Simulation summary

Compound  Symmetry  Theory  Result
Sr2ZnPtO6  P21/c, no. 14  DFT (r2SCAN)  sizes of spin moments (with spin-orbit coupling, Pt) 0.46 μB; sizes of spin moments (with spin-orbit coupling, O) 0.14 μB; net spin moment (with spin-orbit coupling) 1.56 μB per formula unit
K3YTe2O9  P63/mmc  DFT (r2SCAN)  electrons per atom (filled shells, Te 5p) 1.3; band centre from the valence band top (filled shells, Te 5p) -5.07 eV; electrons per atom (filled shells, O 2p) 5.0; band centre from the valence band top (filled shells, O 2p) -2.11 eV